W3Ge (P4/mmm, tetragonal) was studied in optPBE-vdW, where its formation energy from the elements equals 0.39 eV/atom. Rh2PtAl (P4/mmm, tetragonal) was studied in DFT-HSE06, where its formation energy from the elements equals -0.71 eV/atom. Cu2ZnGeTe3Se (P1, triclinic) was studied in DFT-r2SCAN, where its formation energy from the elements equals -0.27 eV/atom. SrLiBi (P-6m2) was studied in PET-OMat-S (machine-learned potential), where its stiffness matrix element C44 equals 12.57 GPa, its polycrystalline Poisson's ratio ν (Hill average) equals 0.223, its vL (polycrystal) equals 3.091 km/s, its polycrystalline shear wave velocity equals 1.845 km/s and its Debye temperature from elastic wave velocities equals 193.7 K. Within r2SCAN-L, ScPd2Al3 (P6/mmm, hexagonal) is found to have a density of states N(E) averaged over approximately EF ± 0.2 eV of 0.434 states/eV per atom. InS (Pnnm, orthorhombic) (+1% (001) biaxial strain, out-of-plane dimension fixed) was studied in vdW-DF2, where its total energy per atom referenced to zero strain equals 1.008 meV atom⁻¹ and its average of the two in-plane principal stresses (tension taken as positive) equals 0.643 GPa. Hf2ZrRh (P4/mmm, tetragonal) (under uniaxial strain of -0.8% in the [110] direction) was studied in DFT-HSE06 (remark: without LO-TO splitting), where its highest-frequency Γ mode without LO–TO splitting equals 184 cm^-1. Within DFT-PBEsol, Si5C (P3m1, trigonal) (at 6 GPa) (remark: without LO-TO splitting) is found to have a highest-frequency Γ mode without LO–TO splitting of 741 cm^-1. YMgNS (R-3m, rhombohedral) was studied in DFT (LDA), where its electron band mass equals 0.55 m₀. W2SnSe3S2Te (Cm, monoclinic) was studied in optB88-vdW, where its formation energy from the elements equals -0.34 eV/atom. Fr3CsBr4F4 (Amm2, orthorhombic) was studied in DFT-r2SCAN, where its electron band mass equals 1.26 m₀. MoSi2 (Cmcm) was studied in DFT-PBEsol, where its lowest optical phonon frequency at Γ (imaginary shown as negative) equals 151.1 cm^-1. Within DFT-PBEsol, Ca4Zn3HgAs4 (P1, triclinic) is found to have a reciprocal of the direction-averaged inverse hole effective mass of 0.624 m₀, a G_VRH of 25.47 GPa, an aggregate Young's modulus Y (VRH) of 66.16 GPa, a maximum zone-centre vibrational frequency of the computational cell of 223.7 cm^-1, an energy relative to the composition-weighted average of CaZnAs and CaHgAs in their C2/m forms of -5.902 meV atom⁻¹ and a polycrystalline Poisson's ratio ν (Hill average) of 0.299. Within DFT-PBEsol, Rb2HfCl4Br2 (I4/m, tetragonal) is found to have a mean atomic volume of 30.6 Å^3/atom. BeCdZn2O4 (R3m, rhombohedral) was studied in DFT-PBEsol, where its lowest optical phonon frequency at Γ (imaginary shown as negative) equals 35.92 cm^-1. Within HSEsol, Hf8Fe3Ni (P422, tetragonal) is found to have a theoretical VBM–CBM gap of 0.00 eV.